DFT results

| compound | space group | case | theory | remark | result |
|---|---|---|---|---|---|
| niobium tungsten silicide (Nb2WSi2) | P4/mbm | - | PET-OMat-S (machine-learned potential) | - | ΔHf -0.48 eV per atom |
| intermetallic Ga7Al3(110) slab | C2/m | 7.7 Å film | HSE06 | doubtful: it includes the strain energy of another functional's geometry | specific surface energy 0.56 J m⁻² |
| tantalum niobium carbide (Ta4NbC5) | - | (001)-oriented film, about 9 Å thick, with Hf for the outermost Ta | HSE06 | - | calculated band gap Eg 0.00 eV |
| InSbTe4(010) slab | C2/m | 8.6 Å film | mBEEF | - | vacuum work function 5.17 eV |
| Cs2NiBr5 | I4mm | - | vdW-DF-C09 | - | hole conductivity effective mass (directional harmonic mean) 1.430 m_e; maximum local spin moment 0.663 μB |
| manganese gallium silicide (Mn2Ga2Si) | P-3m1 | (0001) slab, 5.0 Å film | r2SCAN | doubtful | DOS within ~0.2 eV of EF 0.499 states/eV per atom; spin polarisation of the electronic states near the Fermi level -25.27 % |
| palladium chromium telluride (PdCr2Te4) | I41/amd | Te(Cr) (q = 0) center, 28-atom cell, from the pure elements | HSE06 | doubtful: it includes the strain energy of another functional's geometry | ΔEf 1.74 eV |
| intermetallic YGa4(100) slab | Imma | 4.4 Å film | r²SCAN+SOC | - | DOS within ~0.2 eV of EF 0.380 states/eV per atom |
| francium potassium hydride (FrK2H3) | P-3m1 | - | PET-MAD-S 1.6+D3(BJ) (machine-learned potential) | without LO-TO splitting | highest Γ-point phonon frequency 750 1/cm |
| lanthanum zirconium rhodium antimonide (La2ZrRh4Sb3) | P-4m2 | - | r2SCAN | - | unit cell dimension a 4.401 Å; lattice parameter c 11.18 Å |
| intermetallic Mo4Rh5Zn(110) slab | P4/mmm | 5.8 Å film | HSE06 | doubtful: it includes the strain energy of another functional's geometry | specific surface energy 2.98 J m⁻² |
| Zr4GaPN2 | P-6m2 | - | PBEsol | - | bulk modulus 170 GPa |